DFT results

Formula  Space group  System  Method  Volume [A^3/atom]
Mg3Hf2ZrPd6  Immm  -  PET-OMAD-S (machine-learned potential)  16.8
Pt6SnPb5  R32  -  HSE06 hybrid DFT  21.7
Ag<sub>3</sub>ZnCa<sub>6</sub>Ba<sub>2</sub>  No. 107  -  DFT (PBEsol)  31.7
Ti<sub>2</sub>CaO<sub>5</sub>  No. 59  -  BEEF-vdW  13.6
Si<sub>2</sub>GeGa  No. 8  -  HSE06 hybrid DFT  19.2
Al<sub>8</sub>NP<sub>7</sub>  No. 115  -  PET-MAD-S 1.6 (machine-learned potential)  18.9
Zr<sub>2</sub>HfO<sub>6</sub>  No. 162  -  DFT (PBEsol)  12.4
Al<sub>2</sub>GaAs<sub>3</sub>  No. 156  +1.6% isotropic strain within the (11-20) plane  DFT (PBEsol)  23.5
VAg<sub>2</sub>BaS<sub>4</sub>  No. 23  -  HSE12  24.0
Pd<sub>5</sub>Mg  No. 65  -1.2% isotropic strain within the (001) plane  DFT (PBEsol)  14.6
Mg<sub>4</sub>SrO<sub>5</sub>  No. 12  -  r2SCAN meta-GGA  11.3
Mo<sub>2</sub>TaTi  No. 225  -  PET-OMAD-S (machine-learned potential)  15.8